{"compound": "Hf3S4Se2", "space_group": "C2/m, monoclinic", "method": "PBE0@PBE", "theoretical bandgap energy [eV]": 2.1}
{"compound": "3R-ZrCl2", "space_group": "R3m", "system": "sheet, 5 layers", "method": "LDA", "theoretical bandgap energy [eV]": 0.7}
{"compound": "Al2Si2O7(001) surface", "space_group": "C2/c, monoclinic", "system": "film thickness 4.4 Å", "method": "r2SCAN", "theoretical bandgap energy [eV]": 4.5}
{"compound": "Al4PN3", "system": "2D sheet", "method": "PBEsol", "theoretical bandgap energy [eV]": 1.6}